Relaxed structures from a DFT study of Pt on Si's site near the interface of pseudomorphic Si0.75Ge0.25 on Si(001)

They can include metastable forms and reference structures, such as a clean host or a free molecule. Learned potentials proposed many of the starting structures, and made any amorphous part.

A periodic cell (Ge60PtSi419, charge -1, net moment 1 μB), relaxed in HSE06:
480
Lattice="12.174 12.174 0 -12.174 12.174 0 0 0 32.9198" pbc="T T T"
Si -0.61 1.854 0.69
Ge -1.831 5.474 0.713
Si 1.829 6.682 0.707
Si -6.706 7.926 0.704
Si 5.468 7.925 0.703
Ge -3.054 9.135 0.712
Ge 9.119 9.133 0.71
Ge 0.629 10.307 0.688
Si -7.904 11.564 0.713
Si 4.27 11.565 0.713
Si -4.26 12.773 0.684
Si 7.914 12.772 0.684
Si -0.612 14.029 0.69
Si -9.136 15.204 0.71
Si 3.037 15.205 0.708
Si -5.496 16.461 0.686
Si 6.679 16.462 0.687
Ge -1.832 17.648 0.711
Si 1.829 18.857 0.706
Ge 0.629 22.48 0.688
Ge 0.013 0.025 2.087
Si -1.204 3.632 2.105
Si 2.406 4.849 2.059
Si -6.067 6.112 2.053
Si 6.106 6.11 2.052
Si -2.422 7.311 2.12
Si 1.231 8.478 2.107
Si -7.317 9.739 2.087
Si 4.857 9.739 2.085
Si -3.704 10.98 2.087
Si 8.47 10.979 2.085
Ge 0.013 12.2 2.086
Si -8.513 13.388 2.08
Si 3.659 13.39 2.078
Ge -4.864 14.618 2.081
Ge 7.31 14.618 2.081
Si -1.206 15.807 2.104
Si 2.405 17.024 2.058
Si -2.423 19.483 2.119
Si 1.231 20.652 2.108
Ge 4.249 5.498 3.438
Si -4.263 6.715 3.437
Ge 4.248 17.674 3.437
Si -4.263 18.886 3.436
Si -3.01 3.031 3.478
Si 0.603 4.277 3.46
Si -0.592 7.896 3.477
Si -9.134 9.138 3.466
Si 3.04 9.138 3.466
Si -5.505 10.356 3.462
Si 6.668 10.355 3.461
Ge -1.869 11.572 3.499
Ge 10.304 11.57 3.498
Si -10.308 12.786 3.468
Si 1.865 12.787 3.467
Si -6.704 13.971 3.462
Si 5.468 13.972 3.461
Si -3.01 15.206 3.478
Si 0.601 16.453 3.458
Si -0.593 20.069 3.477
Si 3.611 7.322 4.841
Si -4.878 8.521 4.792
Si 7.296 8.519 4.788
Si -1.199 9.712 4.83
Si -9.705 10.977 4.826
Si 2.468 10.978 4.825
Si -6.085 12.18 4.842
Si 6.087 12.18 4.84
Si 3.61 19.497 4.842
Si -1.2 21.884 4.83
Ge 1.21 2.437 4.871
Ge -3.641 4.883 4.854
Si 0.005 6.081 4.857
Si -2.455 13.423 4.898
Si 9.719 13.422 4.897
Ge 1.206 14.613 4.869
Ge -7.303 15.802 4.88
Ge 4.867 15.803 4.878
Ge -3.64 17.056 4.856
Si 0.005 18.254 4.858
Si 1.823 6.687 6.226
Ge -6.695 7.889 6.209
Ge 5.481 7.888 6.206
Ge -3.038 9.087 6.209
Ge 0.62 10.375 6.227
Si -7.912 11.622 6.204
Si 4.261 11.623 6.203
Si -4.288 12.822 6.229
Si 7.884 12.82 6.226
Si 1.821 18.862 6.228
Ge -3.039 21.255 6.206
Ge 0.62 22.547 6.226
Si -0.641 1.829 6.274
Si 3.031 3.053 6.289
Si -1.791 5.471 6.254
Si -0.642 14.006 6.277
Si 3.025 15.231 6.286
Si -5.465 16.43 6.269
Si 6.706 16.433 6.266
Si -1.789 17.642 6.257
Si 0 0.034 7.648
Si -1.215 3.657 7.639
Si 2.431 4.884 7.625
Si -2.453 7.253 7.624
Si 1.209 8.503 7.585
Ge -7.292 9.793 7.606
Ge 4.883 9.791 7.602
Ge -3.631 10.986 7.624
Ge 8.54 10.981 7.617
Si -0.001 12.211 7.65
Si -8.516 13.404 7.625
Si 3.649 13.408 7.619
Si -4.869 14.619 7.629
Si 7.3 14.62 7.622
Si -1.215 15.831 7.647
Si 2.427 17.059 7.628
Si -6.09 18.231 7.628
Si 6.078 18.231 7.63
Si -2.45 19.424 7.625
Si 1.209 20.677 7.587
Si 0.615 4.275 9
Si 4.265 5.452 8.989
Si -4.273 6.655 8.98
Ge -0.62 7.924 9.008
Ge 3.005 9.151 9.005
Si -5.462 10.364 9.01
Si 6.712 10.36 9.008
Si -1.794 11.592 9.039
Si 10.377 11.581 9.03
Si -10.339 12.811 8.995
Si 1.831 12.816 8.997
Si -6.696 14.034 8.988
Si 5.466 14.043 8.977
Si -3.047 15.213 9.008
Si 9.125 15.211 8.994
Si 0.613 16.45 9.01
Si 4.258 17.627 8.995
Si -4.268 18.825 8.983
Ge -0.618 20.095 9.012
Ge 3.004 21.325 9.009
Si 1.255 2.464 10.358
Si -3.687 4.848 10.353
Si 0.029 6.083 10.386
Ge 3.662 7.274 10.413
Ge -4.863 8.51 10.387
Ge 7.321 8.507 10.387
Si -1.223 9.772 10.419
Si -9.799 10.995 10.383
Si 2.372 10.996 10.377
Ge -6.056 12.208 10.39
Ge 6.103 12.214 10.367
Si -2.435 13.405 10.389
Si 9.73 13.395 10.365
Si 1.255 14.639 10.369
Si -7.303 15.83 10.383
Si 4.861 15.829 10.388
Si -3.685 17.024 10.369
Si 0.028 18.257 10.398
Ge 3.655 19.449 10.419
Si -1.219 21.944 10.421
Ge -0.582 1.805 11.742
Ge -1.853 5.515 11.735
Si 6.687 16.44 11.75
Si 3.048 3.07 11.755
Si 1.81 6.681 11.797
Si -6.681 7.884 11.809
Si 5.502 7.877 11.804
Si -3.039 9.171 11.787
Si 9.142 9.168 11.793
Si 0.605 10.354 11.775
Ge -7.955 11.584 11.777
Ge 4.216 11.587 11.767
Si -4.219 12.814 11.8
Si 7.934 12.82 11.769
Ge -0.575 14.001 11.775
Si 3.041 15.243 11.773
Si -5.486 16.436 11.763
Ge -1.852 17.697 11.754
Si 1.807 18.858 11.811
Si 0.608 22.522 11.782
Si -2.474 7.345 13.141
Si 1.239 8.534 13.126
Si 8.502 10.995 13.127
Si -8.566 13.435 13.145
Si -4.848 14.637 13.142
Si 7.318 14.639 13.122
Si 1.238 20.707 13.145
Ge -1.218 3.666 13.178
Si 2.45 4.874 13.151
Ge -7.312 9.715 13.209
Ge 4.877 9.718 13.189
Si -3.647 10.98 13.164
Si 0.011 12.145 13.173
Si 3.608 13.425 13.154
Ge -1.196 15.872 13.224
Si 2.45 17.053 13.171
Si -6.074 18.241 13.169
Si 6.101 18.241 13.158
Si -2.462 19.525 13.168
Si 0.007 24.321 13.163
Si -3.09 3.087 14.536
Si 0.651 4.264 14.524
Si 4.265 5.481 14.533
Si -4.264 6.71 14.525
Ge -0.619 7.954 14.513
Si -1.822 11.566 14.526
Si 10.314 11.59 14.477
Si -10.342 12.754 14.513
Si 1.826 12.761 14.528
Ge -6.7 14.004 14.535
Ge 5.478 14.009 14.529
Si 4.277 17.656 14.532
Si -4.264 18.884 14.539
Si 3.016 9.111 14.558
Si -5.446 10.364 14.56
Si 6.731 10.364 14.552
Si -3.077 15.264 14.555
Si 0.669 16.497 14.592
Ge -0.612 20.146 14.554
Si 3.003 21.284 14.593
Ge 1.227 2.421 15.917
Si -3.665 4.9 15.907
Ge 0.018 6.078 15.93
Si 3.655 7.296 15.911
Si -4.844 8.529 15.902
Si 7.311 8.53 15.911
Si -1.223 9.782 15.929
Si 2.433 10.949 15.907
Si -9.8 10.95 15.919
Si -6.113 12.144 15.94
Si 6.085 12.155 15.925
Ge -2.461 13.403 15.922
Ge 9.709 13.413 15.903
Ge 1.233 14.607 15.935
Si -7.298 15.859 15.93
Si 4.876 15.857 15.927
Si -3.643 17.081 15.927
Si 3.68 19.463 15.926
Si -1.282 22.009 15.887
Ge 0.09 18.341 16.049
Si 0.497 22.603 17.247
Si -0.639 1.88 17.31
Si -1.858 5.492 17.295
Si 1.863 6.7 17.311
Si -6.661 7.914 17.26
Si 5.482 7.913 17.267
Si -3.039 9.145 17.281
Si 9.127 9.139 17.277
Si 0.61 10.363 17.282
Si -7.956 11.526 17.276
Si 4.258 11.542 17.275
Si -4.307 12.77 17.308
Si 7.879 12.771 17.305
Si -0.619 14.012 17.326
Si -9.097 15.22 17.302
Si 3.095 15.202 17.311
Si 6.702 16.448 17.282
Si -5.468 16.454 17.284
Si -1.83 17.671 17.32
Si 1.996 18.924 17.468
Si -0.045 0.049 18.624
Si -6.078 6.091 18.646
Si 6.088 6.096 18.646
Si -2.437 7.323 18.646
Si 1.223 8.532 18.645
Si -7.319 9.701 18.638
Si 4.869 9.726 18.642
Si -8.522 13.369 18.64
Si 3.672 13.365 18.65
Si -4.879 14.617 18.649
Si 7.298 14.613 18.645
Pt 1.2 20.796 18.56
Si -1.242 3.689 18.659
Si 2.443 4.862 18.661
Si 8.509 10.95 18.652
Si -3.664 10.952 18.654
Si 0 12.176 18.659
Si -1.219 15.841 18.671
Si 2.486 17.003 18.685
Si -2.419 19.509 18.665
Si 3.032 21.118 19.932
Si 0.608 4.251 20.008
Si 4.268 5.477 20.013
Si -4.256 6.698 20.009
Si -0.602 7.908 20.003
Si 3.045 9.132 20.01
Si -5.492 10.33 20.003
Si 6.691 10.333 20.011
Si -1.83 11.558 20.009
Si 10.34 11.563 20.004
Si -10.364 12.745 19.979
Si 1.832 12.786 20.01
Si -6.703 13.989 20.005
Si 5.489 13.981 20.017
Si -3.049 15.215 20.013
Si 9.121 15.215 20.015
Si 0.619 16.45 20.019
Si 4.302 17.616 20.038
Si -4.257 18.877 20.005
Si -0.556 20.13 19.971
Si -9.77 10.851 21.271
Si -0.004 18.295 21.348
Si 1.217 2.404 21.351
Si -3.654 4.868 21.371
Si 0.004 6.08 21.367
Si 3.65 7.302 21.37
Si -4.871 8.516 21.373
Si 7.299 8.513 21.375
Si -1.216 9.732 21.367
Si 2.438 10.958 21.37
Si -6.097 12.156 21.359
Si 6.093 12.158 21.373
Si -2.442 13.384 21.369
Si 9.731 13.382 21.367
Si 1.215 14.613 21.369
Si -7.305 15.817 21.367
Si 4.892 15.796 21.388
Si -3.652 17.047 21.366
Si 3.692 19.432 21.396
Si -1.236 21.9 21.354
Si -0.61 1.814 22.72
Si -1.823 5.471 22.726
Si 1.826 6.689 22.729
Si 5.474 7.908 22.731
Si -3.042 9.122 22.728
Si 9.123 9.128 22.732
Si 0.609 10.344 22.727
Si -7.949 11.515 22.67
Si 4.262 11.562 22.732
Si -4.271 12.768 22.724
Si 7.915 12.771 22.736
Si -0.612 13.994 22.727
Si -9.138 15.203 22.716
Si 3.044 15.212 22.732
Si -5.477 16.428 22.724
Si 6.708 16.421 22.745
Si -1.816 17.649 22.719
Si 1.827 18.857 22.721
Si 0.6 22.503 22.699
Si -6.674 7.891 22.751
Si -1.215 3.641 24.083
Si 2.433 4.856 24.081
Si -2.434 7.295 24.088
Si 1.217 8.517 24.088
Si -7.311 9.729 24.075
Si 4.869 9.735 24.09
Si -3.654 10.948 24.088
Si 8.518 10.948 24.097
Si -0.003 12.169 24.088
Si -8.535 13.355 24.05
Si 3.651 13.387 24.091
Si -4.873 14.597 24.081
Si 7.312 14.595 24.099
Si -1.223 15.821 24.085
Si 2.43 17.039 24.088
Si 6.1 18.243 24.107
Si -6.089 18.252 24.086
Si -2.435 19.47 24.08
Si 1.216 20.687 24.074
Si 0.003 24.33 24.07
Si 0.608 4.254 25.445
Si 4.258 5.467 25.442
Si -0.609 7.907 25.448
Si 3.042 9.126 25.448
Si -5.486 10.34 25.44
Si -1.829 11.56 25.449
Si 10.353 11.556 25.443
Si -10.352 12.773 25.434
Si 1.823 12.778 25.449
Si -6.709 13.976 25.422
Si -3.047 15.206 25.445
Si 0.605 16.427 25.447
Si 4.258 17.644 25.449
Si -4.259 18.861 25.443
Si -0.608 20.08 25.44
Si 3.038 21.298 25.438
Si -4.25 6.681 25.459
Si 6.692 10.343 25.453
Si 5.477 13.994 25.451
Si 9.138 15.205 25.452
Si 1.219 2.426 26.801
Si -3.647 4.854 26.816
Si -0.001 6.08 26.808
Si 3.651 7.296 26.8
Si -4.871 8.514 26.803
Si 7.306 8.513 26.805
Si -1.219 9.734 26.808
Si -9.74 10.952 26.799
Si 2.433 10.953 26.808
Si -6.092 12.165 26.8
Si 6.082 12.168 26.812
Si -2.437 13.386 26.811
Si 9.746 13.38 26.811
Si 1.215 14.605 26.81
Si -7.31 15.806 26.79
Si 4.868 15.819 26.809
Si -3.657 17.032 26.804
Si -0.003 18.255 26.805
Si 3.649 19.475 26.8
Si -1.215 21.904 26.804
Si -0.603 1.822 28.17
Si -1.824 5.467 28.172
Si 1.827 6.692 28.165
Si -6.698 7.904 28.159
Si 5.478 7.903 28.159
Si -3.047 9.128 28.167
Si 0.609 10.344 28.166
Si -7.918 11.561 28.164
Si 4.256 11.562 28.172
Si -4.269 12.776 28.164
Si 7.912 12.777 28.167
Si -0.61 13.998 28.171
Si -9.13 15.211 28.162
Si 3.044 15.214 28.169
Si -5.487 16.419 28.158
Si 6.693 16.425 28.17
Si -1.831 17.642 28.164
Si 1.825 18.867 28.163
Si -3.043 21.301 28.165
Si 0.611 22.517 28.162
Si -1.213 3.646 29.538
Si 2.437 4.866 29.522
Si 6.076 6.074 29.518
Si -2.441 7.297 29.522
Si 1.221 8.52 29.526
Si -7.303 9.731 29.517
Si 4.872 9.728 29.518
Si -3.656 10.955 29.528
Si 8.521 10.954 29.528
Si -12.167 12.169 29.525
Si 0.004 12.171 29.526
Si -8.522 13.389 29.528
Si 3.65 13.391 29.534
Si -4.878 14.6 29.527
Si 7.3 14.599 29.531
Si -1.219 15.824 29.534
Si 2.436 17.044 29.525
Si 6.078 18.254 29.524
Si -2.442 19.469 29.52
Si 1.221 20.694 29.524
Si 0.619 4.26 30.89
Si 4.255 5.475 30.894
Si -4.273 6.693 30.88
Si -0.611 7.905 30.874
Si -9.12 9.122 30.884
Si 3.053 9.121 30.886
Si -5.485 10.346 30.884
Si 6.69 10.345 30.884
Si -1.825 11.571 30.882
Si 10.352 11.57 30.881
Si -10.345 12.779 30.891
Si 1.826 12.781 30.893
Si -6.701 13.997 30.898
Si 5.474 13.998 30.9
Si -3.052 15.21 30.887
Si 9.125 15.209 30.89
Si 0.615 16.436 30.888
Si 4.255 17.651 30.895
Si -4.275 18.864 30.875
Si -0.612 20.078 30.872
Si -3.679 4.864 32.234
Si 0.02 6.095 32.242
Si -4.901 8.513 32.238
Si 7.273 8.51 32.236
Si -1.222 9.733 32.216
Si -9.698 10.957 32.237
Si 2.475 10.958 32.237
Si -3.682 17.038 32.232
Si 0.019 18.27 32.241
Si -1.221 21.906 32.215
Si 1.222 2.434 32.253
Si 3.649 7.301 32.263
Si -6.088 12.168 32.255
Si 6.086 12.167 32.255
Si -2.432 13.39 32.255
Si 9.743 13.389 32.256
Si 1.219 14.61 32.252
Si -7.319 15.824 32.26
Si 4.856 15.826 32.261
Si 3.65 19.476 32.263

A periodic cell (Ge60PtSi419, charge -2), relaxed in HSE06:
480
Lattice="12.174 12.174 0 -12.174 12.174 0 0 0 32.9198" pbc="T T T"
Si -0.61 1.854 0.691
Ge -1.83 5.474 0.713
Si 1.829 6.683 0.707
Si -6.706 7.926 0.704
Si 5.467 7.927 0.703
Ge -3.054 9.135 0.712
Ge 9.119 9.135 0.71
Ge 0.628 10.307 0.689
Si -7.904 11.563 0.713
Si 4.268 11.565 0.714
Si -4.261 12.772 0.685
Si 7.914 12.772 0.684
Si -0.614 14.03 0.692
Si -9.135 15.203 0.711
Si 3.036 15.206 0.709
Si -5.496 16.462 0.686
Si 6.679 16.463 0.687
Ge -1.833 17.65 0.711
Si 1.829 18.858 0.705
Ge 0.629 22.48 0.687
Ge 0.014 0.025 2.087
Si -1.204 3.632 2.104
Si 2.406 4.849 2.058
Si -6.068 6.111 2.053
Si 6.106 6.111 2.051
Si -2.422 7.31 2.119
Si 1.231 8.478 2.107
Si -7.317 9.738 2.086
Si 4.856 9.739 2.085
Si -3.704 10.98 2.087
Si 8.47 10.98 2.085
Ge 0.012 12.2 2.086
Si -8.512 13.387 2.079
Si 3.658 13.39 2.078
Ge -4.864 14.618 2.081
Ge 7.31 14.618 2.08
Si -1.207 15.809 2.104
Si 2.405 17.025 2.058
Si -2.423 19.485 2.119
Si 1.231 20.652 2.107
Ge 4.249 5.498 3.437
Si -4.263 6.713 3.436
Ge 4.248 17.673 3.437
Si -4.263 18.887 3.435
Si -3.009 3.03 3.477
Si 0.604 4.276 3.459
Si -0.591 7.895 3.476
Si -9.134 9.137 3.466
Si 3.039 9.138 3.465
Si -5.505 10.354 3.461
Si 6.668 10.355 3.459
Ge -1.869 11.571 3.498
Ge 10.305 11.569 3.498
Si -10.306 12.784 3.466
Si 1.864 12.787 3.467
Si -6.704 13.97 3.462
Si 5.468 13.972 3.46
Si -3.011 15.206 3.478
Si 0.6 16.453 3.458
Si -0.593 20.069 3.476
Si 3.611 7.322 4.84
Si -4.877 8.519 4.79
Si 7.295 8.519 4.787
Si -1.199 9.71 4.829
Si -9.705 10.976 4.825
Si 2.467 10.977 4.823
Si -6.084 12.178 4.84
Si 6.087 12.178 4.838
Si 3.611 19.496 4.842
Si -1.2 21.883 4.83
Ge 1.213 2.435 4.868
Ge -3.64 4.882 4.853
Si 0.007 6.079 4.856
Si -2.455 13.422 4.896
Si 9.72 13.42 4.895
Ge 1.205 14.612 4.868
Ge -7.303 15.801 4.878
Ge 4.868 15.802 4.877
Ge -3.64 17.056 4.854
Si 0.005 18.254 4.858
Si 1.824 6.686 6.226
Ge -6.693 7.888 6.208
Ge 5.48 7.887 6.205
Ge -3.037 9.083 6.205
Ge 0.62 10.371 6.226
Si -7.911 11.62 6.202
Si 4.26 11.62 6.2
Si -4.287 12.819 6.225
Si 7.885 12.817 6.223
Si 1.822 18.859 6.227
Ge -3.039 21.253 6.205
Ge 0.621 22.544 6.225
Si -0.637 1.826 6.269
Si 3.032 3.052 6.288
Si -1.787 5.468 6.252
Si -0.642 14.003 6.275
Si 3.024 15.229 6.283
Si -5.465 16.429 6.266
Si 6.708 16.43 6.263
Si -1.789 17.64 6.255
Si 0.001 0.032 7.646
Si -1.208 3.653 7.634
Si 2.433 4.883 7.625
Si -2.448 7.25 7.62
Si 1.21 8.501 7.586
Ge -7.29 9.792 7.605
Ge 4.881 9.79 7.6
Ge -3.63 10.983 7.618
Ge 8.539 10.979 7.615
Si -0.001 12.207 7.648
Si -8.515 13.403 7.623
Si 3.649 13.405 7.614
Si -4.868 14.617 7.623
Si 7.303 14.617 7.618
Si -1.216 15.828 7.644
Si 2.428 17.056 7.626
Si -6.091 18.23 7.626
Si 6.082 18.228 7.627
Si -2.451 19.421 7.624
Si 1.21 20.674 7.586
Si 0.618 4.272 9
Si 4.266 5.45 8.99
Si -4.266 6.651 8.975
Ge -0.618 7.92 9.009
Ge 3.006 9.147 9.007
Si -5.458 10.364 9.007
Si 6.709 10.358 9.004
Si -1.795 11.585 9.035
Si 10.378 11.578 9.026
Si -10.338 12.81 8.992
Si 1.832 12.809 8.993
Si -6.694 14.035 8.984
Si 5.466 14.039 8.97
Si -3.048 15.207 9.003
Si 9.134 15.204 8.985
Si 0.614 16.444 9.005
Si 4.262 17.623 8.991
Si -4.27 18.82 8.98
Ge -0.618 20.091 9.009
Ge 3.006 21.323 9.006
Si -3.673 4.84 10.341
Si 1.257 2.461 10.357
Si 0.031 6.079 10.389
Ge 3.663 7.27 10.416
Ge -4.855 8.507 10.379
Ge 7.317 8.504 10.381
Si -1.221 9.769 10.42
Si -9.797 10.994 10.378
Si 2.373 10.992 10.379
Ge -6.05 12.212 10.385
Ge 6.1 12.213 10.363
Si -2.436 13.397 10.383
Si 9.731 13.392 10.364
Si 1.255 14.632 10.363
Si -7.303 15.827 10.384
Si 4.867 15.824 10.382
Si -3.689 17.016 10.363
Si 0.027 18.251 10.392
Ge 3.66 19.445 10.414
Si -1.219 21.941 10.416
Ge -0.58 1.8 11.741
Ge -1.85 5.511 11.738
Si 6.707 16.427 11.733
Ge -1.856 17.687 11.744
Si 3.05 3.064 11.756
Si 1.811 6.675 11.802
Si -6.67 7.878 11.797
Si 5.503 7.872 11.806
Si -3.036 9.169 11.788
Si 9.138 9.164 11.783
Si 0.607 10.351 11.779
Ge -7.948 11.588 11.766
Ge 4.218 11.583 11.769
Si -4.217 12.814 11.803
Si 7.931 12.817 11.764
Ge -0.578 13.99 11.765
Si 3.044 15.236 11.762
Si -5.486 16.43 11.766
Si 1.809 18.851 11.8
Si 0.609 22.519 11.773
Si -6.048 6.053 13.13
Si -2.472 7.342 13.144
Si 1.241 8.53 13.13
Si 8.497 10.991 13.118
Si -8.565 13.428 13.146
Si 7.322 14.633 13.123
Si -2.47 19.517 13.15
Si 1.239 20.702 13.13
Ge -1.216 3.659 13.18
Si 2.449 4.865 13.157
Ge -7.297 9.717 13.185
Ge 4.879 9.715 13.192
Si -3.645 10.979 13.166
Si 0.014 12.144 13.174
Si 3.61 13.423 13.153
Si -4.848 14.635 13.151
Ge -1.2 15.858 13.208
Si 2.452 17.043 13.155
Si -6.073 18.236 13.172
Si 0.009 24.315 13.16
Si 0.652 4.249 14.532
Si 4.265 5.474 14.537
Si -4.263 6.707 14.527
Ge -0.617 7.95 14.518
Si -1.819 11.567 14.529
Si 10.308 11.586 14.463
Si -10.337 12.737 14.513
Si 1.828 12.765 14.531
Ge -6.701 13.994 14.543
Ge 5.479 14.007 14.532
Si 9.089 15.252 14.542
Si 4.307 17.634 14.483
Si -4.262 18.882 14.539
Ge -0.622 20.134 14.524
Si 3.017 9.109 14.562
Si -5.444 10.36 14.56
Si 6.734 10.359 14.555
Si -3.074 15.27 14.561
Si 0.66 16.488 14.567
Si 3.024 21.279 14.555
Si 3.725 19.442 15.841
Ge 1.229 2.4 15.922
Si -3.664 4.893 15.908
Ge 0.019 6.069 15.933
Si 3.656 7.293 15.914
Si -4.849 8.526 15.908
Si 7.317 8.528 15.917
Si -1.222 9.781 15.931
Si -9.808 10.917 15.903
Si 2.434 10.952 15.907
Si 6.088 12.153 15.926
Ge -2.461 13.405 15.926
Ge 9.718 13.4 15.907
Ge 1.236 14.617 15.931
Si -7.295 15.854 15.936
Si 4.874 15.86 15.921
Si -3.625 17.094 15.939
Si -1.291 21.999 15.855
Si -6.123 12.129 15.95
Ge 0.11 18.336 16.005
Si 0.519 22.433 17.208
Si -0.616 1.805 17.327
Si -1.851 5.465 17.299
Si 1.864 6.695 17.314
Si -6.677 7.915 17.255
Si 5.482 7.917 17.269
Si -3.037 9.137 17.281
Si 0.611 10.368 17.283
Si -7.971 11.494 17.283
Si 4.254 11.56 17.278
Si -4.311 12.764 17.31
Si 7.882 12.768 17.308
Si -0.617 14.026 17.327
Si -9.095 15.207 17.307
Si 3.079 15.259 17.319
Si -5.461 16.459 17.285
Si 6.698 16.45 17.282
Si -1.803 17.706 17.323
Si 2.012 19.049 17.333
Si -3.036 21.309 17.279
Si -6.084 6.097 18.643
Si -2.434 7.308 18.644
Si 1.223 8.532 18.644
Si 4.867 9.736 18.64
Si -8.528 13.348 18.642
Si 3.663 13.399 18.64
Si -4.878 14.616 18.65
Si 7.297 14.614 18.643
Si 2.465 17.125 18.635
Pt 1.182 20.739 18.647
Si -0.014 24.268 18.604
Si -1.23 3.644 18.654
Si 2.443 4.853 18.662
Si 6.091 6.1 18.652
Si -7.364 9.671 18.671
Si -3.669 10.945 18.66
Si 8.514 10.945 18.654
Si 0 12.186 18.657
Si -1.212 15.864 18.669
Si -2.381 19.537 18.699
Si 0.607 4.237 20.008
Si 4.266 5.476 20.013
Si -4.261 6.701 20.006
Si -0.603 7.906 20.002
Si 3.043 9.139 20.009
Si -5.509 10.324 19.995
Si 6.69 10.336 20.011
Si 10.346 11.547 20.012
Si -1.831 11.562 20.006
Si -10.367 12.706 19.982
Si 1.83 12.809 20.007
Si -6.706 13.984 20.003
Si 5.484 13.992 20.015
Si -3.045 15.226 20.009
Si 9.121 15.212 20.015
Si 0.626 16.513 20.003
Si 4.283 17.647 20.03
Si -4.245 18.885 20
Si 2.996 21.101 20.009
Si -0.571 20.219 20.07
Si 1.215 2.382 21.343
Si -9.754 10.844 21.314
Si 1.215 14.654 21.348
Si -3.657 4.87 21.366
Si 0.002 6.073 21.363
Si 3.645 7.304 21.368
Si -4.871 8.52 21.374
Si 7.294 8.515 21.379
Si -1.215 9.735 21.364
Si 2.436 10.973 21.364
Si -6.099 12.154 21.361
Si 6.09 12.165 21.369
Si -2.44 13.392 21.365
Si 9.733 13.378 21.361
Si -7.308 15.814 21.366
Si 4.88 15.817 21.373
Si -3.652 17.054 21.368
Si -0.018 18.332 21.369
Si 3.714 19.441 21.442
Si -1.294 21.925 21.44
Si -0.612 1.811 22.721
Si -1.827 5.472 22.724
Si 1.821 6.689 22.726
Si 5.468 7.91 22.73
Si -3.041 9.126 22.725
Si 0.61 10.351 22.723
Si -7.945 11.531 22.694
Si 4.26 11.569 22.73
Si -4.27 12.772 22.72
Si 7.912 12.774 22.734
Si -0.607 14.013 22.715
Si -9.143 15.196 22.712
Si 3.041 15.225 22.727
Si -5.479 16.43 22.722
Si 6.701 16.429 22.738
Si -1.819 17.651 22.729
Si 1.829 18.864 22.734
Si 0.592 22.512 22.721
Si -6.653 7.89 22.778
Si 9.076 9.144 22.784
Si -1.217 3.642 24.081
Si 2.43 4.854 24.076
Si -6.061 6.068 24.123
Si 6.082 6.08 24.086
Si -2.434 7.298 24.087
Si 1.214 8.52 24.084
Si -7.304 9.736 24.086
Si 4.863 9.739 24.09
Si -3.653 10.953 24.086
Si 8.488 10.965 24.129
Si -0.002 12.182 24.077
Si -8.529 13.366 24.067
Si 3.647 13.396 24.086
Si -4.874 14.6 24.082
Si 7.307 14.601 24.09
Si -1.229 15.825 24.092
Si 2.428 17.044 24.095
Si -2.446 19.471 24.093
Si 1.213 20.693 24.087
Si 0 24.337 24.086
Si 0.606 4.256 25.444
Si 4.254 5.468 25.439
Si -0.61 7.911 25.446
Si 3.038 9.13 25.446
Si -5.481 10.345 25.447
Si -1.826 11.568 25.443
Si -10.352 12.782 25.444
Si 1.822 12.784 25.446
Si -6.705 13.986 25.433
Si 5.474 14 25.448
Si -3.05 15.206 25.45
Si 9.134 15.208 25.449
Si -0.613 20.082 25.447
Si 3.04 21.304 25.444
Si -4.241 6.679 25.47
Si 6.669 10.355 25.475
Si 10.345 11.562 25.453
Si 0.603 16.429 25.451
Si 4.26 17.647 25.453
Si -4.266 18.861 25.451
Si 1.218 2.433 26.807
Si -3.641 4.853 26.822
Si -0.001 6.083 26.806
Si 3.648 7.298 26.798
Si -4.867 8.517 26.806
Si 7.299 8.517 26.809
Si -1.219 9.74 26.804
Si -9.74 10.956 26.804
Si 2.429 10.958 26.805
Si -6.09 12.17 26.806
Si 6.066 12.18 26.825
Si -2.44 13.386 26.814
Si 9.74 13.386 26.815
Si 1.213 14.607 26.812
Si -7.309 15.814 26.797
Si 4.867 15.823 26.811
Si -3.661 17.032 26.809
Si -0.006 18.257 26.809
Si 3.649 19.479 26.803
Si -1.22 21.908 26.809
Si -0.606 1.827 28.173
Si 3.044 3.042 28.166
Si -1.82 5.467 28.176
Si 1.826 6.695 28.164
Si -6.696 7.907 28.161
Si 5.473 7.905 28.162
Si -3.045 9.131 28.167
Si 9.126 9.13 28.168
Si 0.607 10.347 28.165
Si -7.917 11.564 28.167
Si 4.244 11.569 28.18
Si -4.269 12.778 28.17
Si 7.905 12.781 28.17
Si -0.611 14 28.172
Si 3.042 15.216 28.171
Si -5.489 16.423 28.166
Si 6.694 16.427 28.171
Si -1.834 17.644 28.166
Si 1.824 18.87 28.164
Si 0.609 22.52 28.164
Si -1.212 3.648 29.543
Si 2.437 4.87 29.525
Si 6.074 6.078 29.523
Si -2.44 7.299 29.522
Si 1.22 8.522 29.524
Si -7.303 9.733 29.518
Si 4.867 9.732 29.519
Si -3.656 10.956 29.531
Si 8.518 10.957 29.53
Si -12.169 12.172 29.526
Si 0.001 12.173 29.528
Si -8.522 13.392 29.53
Si 3.643 13.396 29.541
Si -4.878 14.601 29.532
Si 7.298 14.603 29.535
Si -1.221 15.825 29.536
Si 2.435 17.046 29.525
Si 6.079 18.255 29.525
Si -2.444 19.471 29.522
Si 1.22 20.697 29.525
Si 0.62 4.262 30.893
Si 4.254 5.478 30.897
Si -4.272 6.695 30.88
Si -0.611 7.906 30.874
Si -9.121 9.123 30.884
Si 3.051 9.123 30.887
Si -5.485 10.346 30.886
Si 6.687 10.348 30.884
Si -1.825 11.572 30.884
Si 10.35 11.572 30.882
Si -10.346 12.781 30.891
Si 1.821 12.784 30.898
Si -6.702 13.998 30.9
Si 5.472 14 30.902
Si -3.053 15.212 30.89
Si 9.125 15.211 30.892
Si 0.614 16.438 30.889
Si 4.255 17.652 30.895
Si -4.276 18.868 30.878
Si -0.613 20.08 30.872
Si -3.68 4.866 32.235
Si 0.02 6.097 32.243
Si -4.901 8.513 32.239
Si 7.271 8.513 32.237
Si -1.222 9.734 32.217
Si -9.698 10.958 32.236
Si 2.473 10.959 32.238
Si -3.682 17.04 32.233
Si 0.018 18.272 32.241
Si -1.222 21.908 32.215
Si 1.223 2.434 32.254
Si 3.648 7.303 32.264
Si -6.089 12.168 32.256
Si 6.084 12.169 32.256
Si -2.433 13.392 32.257
Si 9.743 13.39 32.257
Si 1.216 14.613 32.255
Si -7.319 15.826 32.262
Si 4.855 15.828 32.262
Si 3.649 19.477 32.263
